Calculated properties

stibnite Sb2S3, Mo on the Sb site (Mo_Sb), on the 4c site with 5 S neighbours at a mean 2.70 Å | hybrid DFT (HSE06) (remark: less sure for a partly filled d or f shell; a charge may not be stable) | E(3+/2+) - E_VBM 0.32 eV | E_CBM - E(3+/2+) 1.51 eV | E(2+/+) - E_VBM 0.53 eV | E_CBM - E(2+/+) 1.30 eV | E(+/0) - E_VBM 0.64 eV | donor ionization energy (+/0) 1.19 eV
amorphous Ga-Zn oxide (Ga:Zn = 1:1), Zn atom (bonded to 4 O at 1.91 to 2.04 Å), defect-free, quenched sample 6 | HSE06 on r2SCAN geometries (remark: such values missed their lab check; a learned potential made the glass) | C_Q (e²qQ/h) of ⁶⁷Zn -17.4 MHz
GaEt3 adsorbed on fluorinated anatase TiO2(101), with 5.2 terminal F and 5.2 bridging F per nm², coverage 0.86 per nm², intact | r2SCAN+rVV10 (remark: partly dissociated, with a bond stretched by over 18%; the gap nearly closes, so it's sensitive to the cell and method) | Bader net charge on the adsorbed molecule or its fragments 0.93 e | ΔE_vac on adsorption -2.04 eV | magnitude of the net Hirshfeld spin moment on the adsorbate 1.01 μ_B
AlN, vacancy-Ge pair (V_N–Ge_Al), charge -3, spin 1/2, about Cs symmetry, nucleus: Al with 3 N at 1.90 to 1.93 Å and 1 Ge at 2.34 Å, 2.34 Å from the atom with the most spin, mean of 2 alike | PBEsol on HSE06 geometries | quadrupole coupling constant C_Q(²⁷Al) -4.71 MHz | Voronoi spin population of the atom 0.104 electrons